According to r2SCAN+rVV10, the band of the symmetric C-H stretch of CH3 bonded to Si (one mode per cell) at the reacting site after the step SiH3CH3(g) → SiH2CH3* + H* (at the two atoms of one dimer (bare Ge and bare Ge)) on otherwise H-passivated Si(001)-(2×1) surface (cell area 2.4 nm²) (remark: not checked against measurements; the product may have lower forms) has a per-cell infrared absorption intensity for light polarized normal to the surface of 0.1 km/mol. According to GGA-PBEsol, the band of the Si-N stretch of NH bonded to Ga and Si (mixed with the skeletal bend at Si bonded to three C and N; one mode per cell) at the reacting site after the step N-H* + SiMe3(NMe2) → N-SiMe3* + HNMe2 on saturated GaN(101̄0) with one Ga–NH₂ bond per topmost Ga and one N–H bond per topmost N (cell area 1.0 nm²) (remark: another conformer than in r2SCAN+rVV10; the product may have lower forms) has an average length of the stretching bonds of 1.744 Å. According to r²SCAN, the (101) zirconium trialuminide surface [I4/mmm, tetragonal] (D023 structure, 15.6 Å slab, relaxed in the 1×1 cell, cut between atomic planes 0.49 Å apart, with Al outermost on both sides, on one of the slab's two faces, for the Zr atom 0.89 Å below the outermost atom) has an outward relaxation relative to the bulk-terminated position of -0.01 Å, an in-plane displacement from the bulk position of 0.06 Å, a Bader charge of 0.88 e and a minimum Zr-Al distance of 2.811 Å. At the rev-vdW-DF2 level, an ordered monolayer of the alcohol C8H18O (R-OH → RO* + ½ H2, R = octyl) on clean Ni(111) (areal density 3.85 nm⁻², 1-molecule supercell) shows a total number of gauche linkages in the tails of 0 per cell, a mean molecule–substrate bond count of 3 per molecule and a mean bond length between adsorbate O and surface Ni of 1.96 Å.